Computed values

r2SCAN+D3(BJ)-ATM gives the rhombohedral NaLi4NBr2 (11-20) surface (R-3m) (3.8 Å film) a specific surface energy of 0.38 J m-2.
LDA gives TiTaNi2Al4 (Pmm2) a DOS near EF (about ±0.4 eV) of 0.696 states/eV per atom.
r2SCAN predicts that Pd-site Cd (site 2 of 3) in rhombohedral Mg2Pd3Sn2 (R3m) (1 in 12) has a lattice parameter along the a axis of 4.557 Å, a cell length c of 22.00 Å, a mean distance between the dopant and its 11 nearest neighbours of 2.973 Å and an atomic volume change ΔΩ/Ω0 of 2.389 %.
DD-RSH-CAM predicts that Hg-site Sb (site 2 of 2) in orthorhombic CuHgSeBr (Pmma) (1 in 8) (remark: doubtful) has a total magnetization of the cell of 0.500 μB and a maximum site-projected spin moment of 0.117 μB.
r2SCAN+SOC predicts that a neutral Cd-on-Sn antisite defect in monoclinic Ag2CdSnSe4 (Pm) (32-atom cell, from the pure elements) (remark: doubtful: it includes the strain energy of another functional's geometry) has a formation enthalpy of 0.06 eV.
PBEsol predicts that a neutral Pt self-interstitial in tetragonal YPtAu2 (I-4m2) (36-atom cell) has a DOS near EF (about ±0.4 eV) of 0.348 states/eV per atom.
SevenNet-l3i5 (machine-learned potential) gives O-site F (next to 2 Ta) in trigonal NaBa3Ta2O9 (P-3m1) (1 in 18) a substitution energy E_sub of -3.28 eV.
r2SCAN+D3(BJ)-ATM predicts that the tetragonal Sc2PdAg (110) surface (P4/mmm) (9.4 Å film) has a specific surface energy of 1.42 J m-2.
LDA predicts that In-site Ge (site 3 of 3) in tetragonal In3GaAs4 (P-4m2) (1 in 12) (remark: doubtful: it includes the strain energy of another functional's geometry) has a substitution energy E_sub of 0.85 eV.
HSE06 gives the neutral N interstitial in triclinic IrRh2Al8 (P1) (33-atom cell) a DOS near EF (about ±0.4 eV) of 0.227 states/eV per atom.
AM05 gives a neutral Zr vacancy in orthorhombic Zr2Co2Al (Immm) (30-atom cell) a DOS near EF (about ±0.4 eV) of 0.906 states/eV per atom.
WC predicts that Ge-site Fe (site 1 of 2) in tetragonal YGe2NbO8 (I-4m2) (1 in 6) (remark: doubtful) has a total magnetization of the cell of 4 μB.
r2SCAN gives Al-site Sb in Ta2AlC MAX phase (1 in 8) a lattice parameter along the a axis of 3.095 Å, a cell length c of 13.91 Å, a mean distance between the dopant and its 12 nearest neighbours of 2.987 Å and an atomic volume change ΔΩ/Ω0 of 0.978 %.
rVV10 predicts that a neutral S vacancy (site 5 of 6) in trigonal Sn2S3Te (P3m1) (48-atom cell) has a DOS near EF (about ±0.4 eV) of 0.335 states/eV per atom.
r2SCAN gives Au-site Cu in hexagonal LaAuSi (P63/mmc) (25% Cu) a DOS near EF (about ±0.4 eV) of 0.496 states/eV per atom.
PBEsol predicts that a neutral H interstitial in Pt5AgSi (P4/mmm) (28-atom cell) has a DOS near EF (about ±0.4 eV) of 0.682 states/eV per atom.
LAK gives As-site Se in cubic CoAsS (P213) (1 in 8) a computed widest gap in the density of states around EF of 1.215 eV and a computed E_gap (HOMO-LUMO) of 0.000 eV. Experimentally, undoped CoAsS (cobaltite, Pca21) has a band gap of 0.5 eV.
HSE06 gives Pd-site Pt (11-fold site) in hexagonal ZrPd6Si4 (P-6m2) (1 in 36) a substitution energy E_sub of -0.22 eV.
PET-OMat-S (machine-learned potential) predicts that the (110) surface of Ge2SbTe4 (C2/m) (7.8 Å film) has a specific surface energy of 0.14 J m-2.
HSE06 gives As-site S (site 3 of 4) in triclinic In3Ga3P2As4 (P1) (1 in 8) a computed widest gap in the density of states around EF of 0.514 eV and a computed E_gap (HOMO-LUMO) of 0.000 eV.
PBEsol predicts that Cd-site Al in rhombohedral CdCN2 (R-3m) (1 in 8) has a computed widest gap in the density of states around EF of 1.666 eV and a computed E_gap (HOMO-LUMO) of 0.000 eV.
r2SCAN predicts that Hf5In3 (P4/mmm) has a DOS near EF (about ±0.2 eV) of 0.776 states/eV per atom.
rVV10 predicts that monoclinic Ta2Te3 (P21/m) has a formation energy per atom of -0.19 eV/atom.
HSE06 predicts that a 2D sheet of ZrTiI4 has a conduction band minimum below the vacuum level of 3.70 eV.
r2SCAN predicts that the (100) surface of Au3In5Sb (Imm2) (9.3 Å film) has a mean distance to the closest neighbouring atom of 2.817 Å, a vertical distance between the film's topmost and bottommost nuclei of 7.468 Å and a shortest nearest-neighbor distance of 2.768 Å.
LDA gives the orthorhombic Ti3Ru (010) surface (Immm) (8.9 Å film) a DOS near EF (about ±0.2 eV) of 1.158 states/eV per atom.
PBEsol gives the orthorhombic RbUAuSe3 (110) surface (Cmcm) (11.9 Å film) a specific surface energy of 0.53 J m-2.
HSE06 predicts that a neutral W vacancy (site 2 of 2) in orthorhombic TiW2MoAl12 (Pmm2) (32-atom cell) has a DOS near EF (about ±0.4 eV) of 0.233 states/eV per atom.
HSE06 predicts that the (111) surface of L12 MnPd3 (Pm-3m) (6.7 Å film) has a computed VBM–CBM gap of 0.00 eV.
vdW-DF3-opt1 predicts that orthorhombic Zr6AlCrO2 (Amm2) has a DOS near EF (about ±0.4 eV) of 0.740 states/eV per atom.
HSE06@PBE predicts that MgCd2Se3 (P3m1) has a computed VBM–CBM gap of 1.83 eV.
r2SCAN+SOC gives rhombohedral Hf4C3 (R-3m) a DOS near EF (about ±0.2 eV) of 0.388 states/eV per atom.